PBEsol + Boltzmann transport with a constant mean free path predicts that Hf2Zn (space group I4/mmm, tetragonal) (r2SCAN structure) (remark: the same calculation in r2SCAN missed its lab check) has an ordinary low-field Hall coefficient R_H for B ∥ a at 295 K (negative for electrons) of -3.81 ×10⁻¹⁰ m³/C, a low-field ordinary Hall coeff. (295 K, B ∥ c, n-type negative) of -2.00 ×10⁻¹⁰ m³/C and a low-field ordinary Hall constant at 295 K, averaged over field directions (positive if hole-like) of -3.21 ×10⁻¹⁰ m³/C.
transition-state theory on rev-vdW-DF2//r²SCAN+rVV10 predicts that the reaction [C4H8S]H* + RuO4 → [C4H8S]ORuO2(OH)* at a full inhibitor layer of butanethiol (bound by BuSH → C4H9S* + ½ H2; 5.7 per nm²) on bare (0001) face of ruthenium (1.57 nm² cell, gas at 10 Pa) (remark: not checked against measurements; each molecule is taken to wait as the bound ion; the adsorbed precursor is ionized, so this holds only at about one per cell; with estimated vibrations) has an Arrhenius activation energy of the surface reaction starting from the adsorbed state at 250 °C of 1.27 eV and a log10 of the rate constant from the adsorbed state in s⁻¹ at 250 °C of -0.8.
scalar-relativistic Hartree-Fock predicts that an isolated H⁰–Na⁰ atom pair (lowest electronic state found, relative to the separate atoms) (remark: not checked against measurements) has an interatomic potential at 0.6 Å of 22.05 eV, an interatomic potential at 0.7 Å of 15.51 eV, an interatomic potential at 0.8 Å of 11.18 eV, an interatomic potential at 0.9 Å of 7.929 eV, an interatomic potential at 1 Å of 5.407 eV and an interatomic potential at 1.1 Å of 3.478 eV.
ωB97M-V//r²SCAN+rVV10 predicts that WCl5 on clean monoclinic HfO2(-111) (coverage 0.76 per nm², intact) (remark: not checked against measurements) has an adsorption energy, defined as E(adsorbate/surface) − E(surface) − E(free adsorbate) of -3.99 eV.
r2SCAN predicts that Zr on Al's site next to interstitial H in α-Al2O3 (space group R-3c) (charge -1, C3 symmetry, local vibrational mode: the 2nd highest of 2, 2-fold degenerate) has a change in harmonic wavenumber upon deuteration at the defect's H site of -311.1 cm^-1 and a harmonic frequency ratio r = ω(H)/ω(D) for deuterium substitution of the defect's hydrogen of 1.350.
harmonic transition-state theory on RPBE//rev-vdW-DF2 predicts that the reaction CH3C* → CH3* + C* on Al/Co-terminated CoAl(110) has a log10 of the forward rate constant in s⁻¹ at 200 °C of -6.7, a log10 of the forward rate constant in s⁻¹ at 300 °C of -3.2 and a log10 of the forward rate constant in s⁻¹ at 400 °C of -0.8.
DD-RSH-CAM gives Ta on the B site (TaB) in Al7BN8 (space group Cm, monoclinic) (an ordered alloy) a luminescence band width at 300 K for capture of a hole by the defect with charge +1 of 0.68 eV.
transition-state theory on r²SCAN+rVV10 predicts that the reaction [C5H7O2]* + Ru(tmm)(CO)3 → [C5H7O2]Ru(tmm)(CO)2* + CO (Ru(tmm)(CO)3 = tricarbonyl(trimethylenemethane)ruthenium) at a full inhibitor layer of acetylacetone (enol) (bound by Hacac → C5H7O2* + ½ H2; 3.3 per nm²) on bare Mo(110) (1.54 nm² cell, gas at 10 Pa) (remark: not checked against measurements; a higher saddle may lie on the way; an unconfirmed saddle; with estimated vibrations) has a log10(A / s⁻¹) for the reaction from the adsorbed state at 250 °C of 10.8 and a log10 of the rate constant from the adsorbed state in s⁻¹ at 250 °C of -16.1.